Computed values

Formula & Symmetry & Case & Theory & Formation energy [eV atom⁻¹] & measured \\
\hline
NaBH4 & P42/nmc & - & hybrid DFT (HSE06) & -0.35 & NaBH4 (cubic, Fm-3m): formation enthalpy = -0.332 eV/atom \\
RbCaU2S4 & R-3m & - & DFT-PBE & -1.50 & - \\
ScTiPb & I4/mmm & - & DFT-PBE & -0.25 & - \\
LiInSi$_2$Se$_6$ & Fdd2, #43 & - & r2SCAN+rVV10 & -0.66 & - \\
Ag2ZrIn & Fm-3m & - & DFT (r2SCAN) & -0.16 & - \\
YCoB & P4/nmm & - & DFT-PBE & -0.50 & - \\
CuFe$_3$O$_6$ & Pc, #7 & - & DFT (r2SCAN) & -1.40 & - \\
TaIrGe & P6$_3$mc, #186 & no spin & DFT (r2SCAN) & -0.46 & - \\
Heusler Pd$_2$HfAl & - & - & DFT (r2SCAN) & -0.83 & - \\
BaRh$_2$Ge$_2$ & P2$_1$/c, #14 & - & DFT (r2SCAN) & -0.81 & - \\
Mn$_2$VSbO$_6$ & P1, #1 & - & r2SCAN+U & -2.06 & - \\
CdGaAlTe$_4$ & I$\bar{4}$, #82 & - & DFT (r2SCAN) & -0.53 & - \\
rosiaite-type manganese antimonate & - & - & DFT-PBE & -1.33 & - \\
barium nitride & P$\bar{3}$m1, #164 & - & DFT (r2SCAN) & -0.54 & Ba3N2 (phase not stated): formation enthalpy = -90 kcal/mol (298 K) \\
CFC-12 & Fdd2, #43 & - & r2SCAN+rVV10 & -1.15 & - \\
InVF$_3$ & C2/m, #12 & - & r2SCAN+U & -2.48 & - \\
CsLa$_3$O$_4$F$_2$ & P$\bar{3}$m1, #164 & - & r2SCAN+rVV10 & -3.66 & - \\
1T-ZrSe2 & P-3m1 & - & r2SCAN+rVV10 & -1.57 & - \\
ZrVCo & Cmcm, #63 & - & DFT (r2SCAN) & -0.17 & - \\
sulvanite-type copper tantalum selenide & P$\bar{4}$3m, #215 & - & DFT (r2SCAN) & -0.60 & - \\
KLi(OH)$_2$·H$_2$O & Cc, #9 & - & r2SCAN+rVV10 & -1.40 & - \\
CeEuAl2O6 & P4/mmm & - & DFT-PBE & -3.11 & - \\
RbNbI$_3$ & P6$_3$/mmc, #194 & - & r2SCAN+rVV10 & -0.96 & - \\
SrZnOSe & P6$_3$mc, #186 & - & DFT (r2SCAN) & -2.01 & - \\
monoclinic perovskite bismuth manganite & C2/c, #15 & - & hybrid DFT (HSE06) & -1.45 & - \\
EuPtH$_3$ & Pm$\bar{3}$m, #221 & - & DFT (r2SCAN) & -0.64 & - \\
TaBeB & P$\bar{6}$2m, #189 & - & DFT-PBE & -0.41 & - \\
BaPtHg & P6$_3$/mmc, #194 & - & r2SCAN+rVV10 & -0.69 & - \\
CuCoSe$_2$Br$_4$ & Cc, #9 & - & r2SCAN+rVV10 & -0.33 & - \\
Sr$_2$MnOsO$_6$ & I4/m, #87 & - & r2SCAN+rVV10 & -2.39 & - \\
W$_6$FeP$_2$ & P$\bar{4}$m2, #115 & no spin & DFT (r2SCAN) & -0.11 & - \\
K3TaSe6 & P1 & - & DFT-PBEsol & -0.83 & - \\